Simulation summary

DFT-r2SCAN run on Ir2FeAl (space group P4/mmm) finished: field gradient Vzz (Fe) = -0.69 ×10²¹ V/m², field gradient's asymmetry (Fe) = 0.00, field gradient Vzz (Al) = -0.44 ×10²¹ V/m², field gradient's asymmetry (Al) = 0.00, quadrupole coupling size (Al) = 1.57 MHz, highest NQR line (Al) = 0.471 MHz